First-principles data

Al0.125Ga0.875As/GaAs0.9375Sb0.0625 on GaAs0.9375Sb0.0625(001) | HSE06 with spin–orbit coupling | E$_c$(GaAs$_{0.9375}$Sb$_{0.0625}$) - E$_c$(Al$_{0.125}$Ga$_{0.875}$As): -0.120 eV | E$_v$(Al$_{0.125}$Ga$_{0.875}$As) - E$_v$(GaAs$_{0.9375}$Sb$_{0.0625}$): -0.147 eV | theoretical bandgap of Al$_{0.125}$Ga$_{0.875}$As: 1.374 eV | theoretical bandgap of GaAs$_{0.9375}$Sb$_{0.0625}$: 1.107 eV
Cu$_2$GeTe$_3$(010) on MoSe$_2$(0001) | r2SCAN+rVV10 | d$_{min}$ (film–substrate): 3.42 angstrom | interface dipole potential step ΔV: 0.01 eV
Pnma Ir2Si(100) on Cmcm ScGe2(010) | r2SCAN+rVV10 | work of separation per unit area: 4.63 J m-2 | d$_{min}$ (film–substrate): 2.49 angstrom | junction contact potential: 2.10 eV
crystalline MoAlC$_2$/a-HfSiO$_4$, with 2 interfacial O atoms per nm² | r2SCAN with HSE06 band edges (remark: a learned potential made the glass; doubtful) | Schottky barrier Φ$_p$: 4.776 eV